DFT results

| compound | space group | system | method | formation energy [eV] |
|---|---|---|---|---|
| WV$_2$HfO$_{10}$ | #75 | neutral vanadium vacancy, 28-atom simulation cell, with respect to the elemental phases | DFT (r2SCAN) | 12.48 |